Computed values

## Ta2W2VC5 in I4/mmm
PBEsol results
N(E) within ~0.4 eV of E$_F$: 0.469 states/eV per atom

## orthorhombic Ir5 Ta3 in Cmmm, orthorhombic, neutral antisite Ir on the Ta sublattice (next to 10 Ir and 2 Ta), 32-atom cell
PBEsol results
N(E) within ~0.4 eV of E$_F$: 0.609 states/eV per atom

## tetragonal Ru4 Sc1 Zr5 in P4/mmm, tetragonal, (110) slab, 9.2 Å film
HSE06 results
work function Φ: 4.00 eV

## tetragonal Mo3 Ta1 in P4/nmm, tetragonal, (001) slab, 12.7 Å film
r2SCAN+SOC results
calculated electronic band gap: 0.00 eV

## Ag1 Ru5 Y6, (001) thin film, about 7 Å thick ({110} on the underlying cubic axes)
r2SCAN results
work function Φ: 3.79 eV

## trigonal S2 Se2 Ta1 W1 in P3m1, trigonal, neutral vacant Ta site, 24-atom cell
r2SCAN+D3(BJ) results
N(E) within ~0.4 eV of E$_F$: 0.248 states/eV per atom

## orthorhombic Ag1 Al1 Cd1 Hg1 S4 in Ama2, orthorhombic
PBEsol results
hole eff. mass (directional harmonic avg.): 0.302 m₀
excess enthalpy over a mechanical mixture of Ama2 AgCd$_2$AlS$_4$ and Ama2 AgHg$_2$AlS$_4$: -2.266 meV atom⁻¹

## triclinic Al2 As4 Ba2 Mg1 in P$\bar{1}$, triclinic, Ag incorporated on the Mg sublattice, 1 in 4
r2SCAN+D3(BJ)-ATM results
remark: doubtful
ΔE$_{sub}$: 1.89 eV

## hexagonal Hf6 Ti2 Zr1 in P6/mmm, hexagonal, (11$\bar{2}$0) slab, 9.7 Å film
r2SCAN results
work function Φ: 4.28 eV

## AgAlS2 in P3m1
WC results
calculated largest energy gap near the Fermi level: 1.789 eV
calculated energy gap between occupied and unoccupied states: 1.789 eV
experiment: AgAlS2 (chalcopyrite, I-42d): band gap 3.13 eV

## Mg3GeSi4N8 in C2, neutral N vacancy (site 3 of 4), 32-atom cell, from the pure elements
MACE-MPA-0 (machine-learned potential) results
formation energy: 4.39 eV

## CaMg2AsSb in P3m1, neutral Mg vacancy (7-fold site), 45-atom cell, from the pure elements
LAK results
remark: doubtful: it includes the strain energy of another functional's geometry
formation energy: 2.46 eV

## orthorhombic H1 N1 Sr1 in Cmcm, orthorhombic, (110) slab, 12.0 Å film
LDA results
remark: doubtful: it includes the strain energy of another functional's geometry
γ$_{surf}$: 0.58 J/m²

## rhombohedral C4 Ti2 V1 W1 in R3m, rhombohedral, (11$\bar{2}$0) slab, 6.0 Å film
PBEsol results
work function Φ: 4.18 eV

## Mn2Fe2Co in Fmmm, (010) surface, 7.9 Å film
PBEsol results
calculated electronic band gap: 0.00 eV

## rhombohedral Be17 Ta2 in R$\bar{3}$m, rhombohedral, neutral B at an interstitial site, 38-atom cell
r2SCAN results
N(E) within ~0.4 eV of E$_F$: 0.162 states/eV per atom